When interstitial N in zinc-blende GaAs in F-43m (charge 0, spin 1/2, about C2v symmetry, nucleus: As with 4 Ga at 2.47 to 2.56 Å, 3.88 Å from the atom with the most spin, mean of 2 alike) is calculated with DD-PBE0 on HSE06 geometries (remark: the isotropic part lacks core polarization), the isotropic hyperfine coupling to arsenic-75 is 34.7 MHz and the axial hyperfine interaction parameter b for ⁷⁵As (where A∥ = a + 2b) is 1.68 MHz.